We ran LDA on r²SCAN+rVV10 geometries on ferroelectric orthorhombic (Pca2_1) Hf$_{0.5}$Zr$_{0.5}$O$_2$(001) sandwiched between RuAl(110) electrodes under short-circuit conditions (8 cation planes thick, ordered alloy, CsCl-type RuAl strained to fit the film, abrupt single-domain model, polarization counted from cubic fluorite, with 1/2 O added and 1/2 H added for each outermost cation at its top interface) (remark: not checked against measurements; such voltages were far off in lab checks, mostly with the wrong sign) and found that its built-in voltage V$_{bi}$ (top minus bottom electron barrier, D = 0) is 0.08 V.
We ran PBEsol on r²SCAN+rVV10 geometries on a shorted metal-ferroelectric-metal structure of Pca2_1 Hf$_{0.5}$Zr$_{0.5}$O$_2$(001) with W(110) as top and bottom electrodes (8 cation planes thick, ordered alloy, bcc W strained to fit the film, single domain, polarization counted from cubic fluorite, with Si in place of all the outermost cations at its top interface) (remark: not checked against measurements; an interface reacted; such voltages were far off in lab checks, mostly with the wrong sign) and found that its built-in voltage V$_{bi}$ (top minus bottom electron barrier, D = 0) is -0.12 V.